| formula | symmetry | system | method | remark | ratio to the clean film's ballistic conductance (along the same crystal direction) |
|---|---|---|---|---|---|
| niobium arsenide | I4₁md | unsupported (112) film with a thickness of 0.68 nm, made, [11̄0] transport at 300 K, asymmetrically terminated film of 6 atomic planes, Nb-terminated top side decorated with ordered F adatoms at an areal density of 3.2 nm⁻² | RPBE on rescaled r2SCAN geometries | not checked against measurements; functionals differ widely on its moments; very sensitive to the Fermi level; for the clean film: very sensitive to the Fermi level | 1.49 |
| cobalt | P6₃/mmc | unsupported (0001) film with a thickness of 1.19 nm, made, 6-atomic-layer slab, ordered Cl adsorption on the top side at a coverage of 9.6 × 10¹⁴ atoms/cm², conduction along [11̄00] at 300 K | GGA-PBEsol | not checked against measurements; the adsorbed atoms are so close that they probably repel and overlap; for the clean film: a lower magnetic state may have been missed | 0.917 |
| TaAs | I41md | free-standing 1.17 nm thick (001) film, 8 atomic layers, unlike faces with the top one Ta-terminated, with 8.4 H atoms/nm² adsorbed in an ordered layer on the top face, 300 K, current along the less conductive in-plane <100> axis | RPBE on rescaled r2SCAN geometries | not checked against measurements; for the clean film: a lower magnetic state may have been missed | 1.07 |
| molybdenum phosphide | P6̄m2 | unsupported (112̄0) film with a thickness of 1.13 nm, made, 7-atomic-layer slab, ordered O adsorption on the top side at a coverage of 5.6 × 10¹⁴ atoms/cm², conduction along [11̄00] at 300 K | RPBE on rescaled r2SCAN geometries | not checked against measurements; functionals differ widely on its moments; for the clean film: very sensitive to the Fermi level | 1.08 |